Computed values

Formula; System; Functional; Remark; Result
Si-site vacancy in the interface region of Al2O3 on a 4H-SiC(0001) substrate; 4.0 Å into the 4H-SiC from interface 2, the C face, (000-1), of 4H-SiC against Al2O3, at a site bonded to 4 C, Fermi level at the VBM of 4H-SiC, against Si; HISS; "one site in one model; the defect moves or rebonds away from this site; not checked against measurements"; "ΔHf (q = +2) 4.02 eV; ΔHf (q = +1) 5.60 eV"
Al(CH3)2(ads) on Al3Ta(110) (Al-term., 3.6 N(CH3)2/nm² preadsorbed); 1.4 nm² cell; optB88-vdW//rev-vdW-DF2; "the same calculation in rev-vdW-DF2 missed its lab check on clean surfaces; the layer rearranges into a higher form than its reference, and a lower one may exist"; "formation energy E_f with respect to solid aluminum and gaseous CH4 and H2 0.64 eV; change in adsorption energy relative to the clean surface (positive = weaker binding) 0.09 eV"
interstitial hydrogen in amorphous indium gallium magnesium oxide (In:Ga:Mg = 1:1:1); mean over sites, Fermi level at the conduction band minimum, against ½H2; HSE06 (relaxed in HSE06); "a learned potential made the glass; not checked against measurements; some of its traps are shallow in r2SCAN, and may ionise in a larger cell"; charged-state formation energy (q = -1) 0.27 eV
Ti(N(CH3)2)3Cp adsorbed on Si-terminated C54-TiSi2(111) precovered with 3.3 N(CH3)2 per nm²; 1.82 nm² cell; rev-vdW-DF2; this method missed its lab check on clean surfaces; formation energy relative to gas-phase Ti(N(CH3)2)3Cp -0.69 eV